{"formula": "Si3N4 on the polar faces of GaN", "case": "N atom (bonded to 3 Si at 1.71 to 1.78 Å; 4.8 Å from the defect's centre; 5.3 Å into the amorphous Si3N4 from the interface at the N face (000-1) of GaN) at an N vacancy (charge 0; spin moment 1 μB; 5.1 Å into the amorphous Si3N4 from the interface at the Ga face (0001) of GaN) in a stack", "xc": "PBEsol ΔSCF on HSE06 geometries", "remark": "atoms' shifts narrowly missed their lab check; one small model of the interface; the mean of any spin-split line; includes a wider rearrangement of the stack; atoms move off their sites; a lower structure may be missing", "core-level N 1s binding-energy shift (relative to the same atom without the defect) [eV]": -0.25}
{"formula": "o-HfO2", "sg": "Pca21", "case": "C_{O}-N_{O}, charge 0, spin 1/2, on the O site with 4 Hf at a mean 2.18 Å and the O site with 4 Hf at a mean 2.18 Å, about C1 symmetry, nucleus: O with 3 Hf at 2.04 to 2.15 Å, 2.73 Å from the atom with the most spin", "xc": "DD-PBE0 on HSE06 geometries", "remark": "the electron may be partly the host's own", "isotropic ¹⁷O hyperfine coupling a [MHz]": -8.02, "axial ¹⁷O hyperfine coupling b (A∥ = a + 2b) [MHz]": -4.46, "quadrupole coupling eQVzz/h of ¹⁷O [MHz]": 1.71, "net spin on the atom (in its Voronoi cell) [electrons]": 0.031}